reaction RuO(tmm)* → RuO* + tmm* on Ru(10-11), tmm: trimethylenemethane by harmonic transition-state theory on RPBE//rev-vdW-DF2 (remark: DFT didn't follow the whole path) -> log10 of the forward rate constant in s⁻¹ (200 °C) 6.3, log10 of the forward rate constant in s⁻¹ (300 °C) 7.5, log10 of the forward rate constant in s⁻¹ (400 °C) 8.4, log10 of the backward rate constant in s⁻¹ (300 °C, per site at unit coverages) 8.8
CH3C(O)CHCHCHCHCH* + O* → CH2C(O)CHCHCHCHCH* + OH* step on the (110) surface of Mo by harmonic transition-state theory on RPBE//rev-vdW-DF2 (remark: the barrier may be too low, as DFT didn't follow the whole path) -> log10 of the forward rate constant in s⁻¹ (200 °C, per site at unit coverages) -2.3, log10 of the forward rate constant in s⁻¹ (300 °C, per site at unit coverages) 0.3, log10 of the forward rate constant in s⁻¹ (400 °C, per site at unit coverages) 2.1, log10 of the backward rate constant in s⁻¹ (300 °C, per site at unit coverages) 6.5